Simulation summary

With HSE06 hybrid DFT, we obtain for Ba2TlVO6 (I4/m) (remark: doubtful) an elastic Debye temperature θ_D of 422.2 K.
Calculations on IrAg2In3 (P2/m) with DFT (PBEsol) yield an elastic Debye temperature θ_D of 186.9 K.
Calculations on Ta3Mo5 (Amm2) with DFT (PBEsol) yield an elastic Debye temperature θ_D of 369.9 K.
Calculations on Ra2SrS3 (Immm) with DFT (PBEsol) yield an elastic Debye temperature θ_D of 223.9 K.